| formula | space group | case | functional | remark | result | experiment |
|---|---|---|---|---|---|---|
| Ce3NpO8 | R-3m | - | r2SCAN | the magnetic order is undecided | largest site-resolved magnetic moment 2.59 μ_B; J_s 0.22 T; energy by which FM order is favored over the best competing order 0.0 meV per magnetic atom | - |
| La5Pb4 | Pnma | - | r2SCAN+rVV10 | the magnetic order is undecided | largest site-resolved magnetic moment 0.12 μ_B; J_s 0.03 T; modulus of the electron spin polarization P(E_F) 36 % | - |
| Mn3Ni2RhP3 | Amm2 | - | r2SCAN | - | E_form -0.7 eV per atom | - |
| CaLu2O4 | Pnma | interstitial Co | r2SCAN, against HSE06's band edges | - | donor ionization energy ΔE_D from the conduction band edge 1.37 eV; acceptor level above the VBM 4.43 eV; trap depth of the deepest defect level, relative to the nearest band edge 2.44 eV | - |
| CrB-type HfAl | Cmcm | - | r2SCAN | - | crystal density 9.11 g/cm^3; ΔE vs. competing phases 20 meV atom⁻¹; cohesive energy 5.47 eV per atom; electronic density of states at the Fermi level N(E_F) 0.51 per eV per atom | density = 8.97 g/cm³ (Bf type, powder, directly measured density) |
| Y2AuZn16 | R3m | (10-11) facet | r2SCAN | - | surface energy γ 1.2 J/m² | - |
| Zr4MoZn3 | Im-3m | face: (1 0 0) | r2SCAN | - | E_surf of the energetically most favourable (100) termination 1.77 J/m² | - |
| RuBe2Zn | P4/mmm | - | r2SCAN | - | average energy of a set of vacancies 0.96 eV | - |
| Ag4HgGe2S7 | Cc | (11-1) facet | r2SCAN+rVV10 | may be polar | surface energy γ 0.5 J/m² | - |
| Zr2CoAl3 | R-3m | - | r2SCAN | - | transport spin polarisation P_t (negative for minority spin) 0.00 %; min. plasma freq. over all directions 2.31 eV; ω_p (maximum over directions) 2.96 eV; resistivity × mean free path (ρλ) 23.4 10⁻¹⁶ Ω m²; resistivity × electron MFP, best axis 17.7 10⁻¹⁶ Ω m²; worst-axis ρλ product 27.9 10⁻¹⁶ Ω m² | - |
| ilmenite-type zinc metagermanate | R-3 | - | r2SCAN | - | interband spacing to the next-higher band at the electron band edge 3.75 eV; smallest energy separation to the next band among states near the valence band maximum 0.00 eV; m_h* along the lightest direction 1.85 mₑ; hole effective mass in the heaviest direction 4.46 mₑ; depth of the highest opposite-spin valence state below the valence band maximum 0.00 eV; splitting between the top two valence bands at the VBM 0.33 eV | - |
| K3Au3Sb2 | R-3m | (0001) surface | r2SCAN+rVV10 | may be polar | surface energy γ 0.4 J/m² | - |
| Ag2HgGeTe3Se | Cm | - | the study of doping limits (r2SCAN+rVV10, against HSE06's band edges) | - | n-type doping limit below the CBM 0.09 eV; p-type doping limit above the VBM 0.05 eV | - |
| Mo6Co7 | R-3m | - | PBEsol | - | magnetization M 0.1 Bohr magnetons per atom | - |
| L12 Cu3Au | Pm-3m | (111) facet, sites: 1 | the study of adsorption in the RPA (on RPBE's orbitals and r2SCAN's structures) | - | adsorption energy of H2O in the random phase approximation -0.25 eV; adsorption energy of NH3 in the random phase approximation -0.49 eV; RPA adsorption energy of H2O relative to that of NH3 0.24 eV | - |
| Mg7MnTa16O48 | Fmmm | (100) facet | r2SCAN | - | surface energy γ 1.2 J/m² | - |
| Ba3B2N4 (barium nitridoborate) | P212121 | - | r2SCAN+rVV10 | - | crystal density 4.74 g/cm^3; ΔE vs. competing phases -127 meV atom⁻¹; cohesive energy 5.54 eV per atom | - |
| La4PtCu3 | Pm | - | r2SCAN | - | average energy of a set of vacancies 1.33 eV | - |
| Nb26Au | Im-3m | no spin | r2SCAN | - | average volume per atom 18 A^3/atom | - |
| Tl-2212 (Tl-2212) | - | - | r2SCAN | - | magnetization M 0.0 Bohr magnetons per atom | - |
| YGe3 | Cmcm | (111) facet | r2SCAN | - | WF 3.7 eV | - |
| Mg2Au3Ga | P-3m1 | - | r2SCAN | - | crystal elongation from the Wulff construction 1; flatness of the Wulff construction 1; average surface energy of the equilibrium crystal shape 0.788 J/m²; formation energy of a 5 nm nanoparticle -0.340 eV per atom; Wulff shape sphericity Ψ 0.94 | - |
| DyPdCu4 | F-43m | (100) facet | r2SCAN | - | surface energy γ 1.6 J/m² | - |
| CuCdAlTe3 | Cm | - | HSE06 with spin-orbit coupling where it matters, averaged at 300 K, over all directions | - | ⟨m_h*⟩ (HSE06) 0.38 mₑ | - |